At the hybrid DFT (HSE06) level, Ga7P4Sb3 [Cm] (Cm order with 57% unlike pairs) (remark: doubtful: it includes the strain energy of another functional's geometry) shows an E − E(Cm order, 52% unlike pairs) of -7.390 meV per atom.